Simulation summary

Within r²SCAN on HSE06 geometries, the zinc–fluorine complex (ZnIn–FO) in bixbyite In2O3 (charge +1, spin 1/2, on the In site with 6 O at a mean 2.19 Å, about C1 symmetry, nucleus: In with 6 O at 2.17 to 2.22 Å, 2.22 Å from the atom with the most spin) is found to have a quadrupolar coupling constant C_Q of ¹¹⁵In of 141 MHz and a local spin population from Voronoi analysis of -0.003 electrons.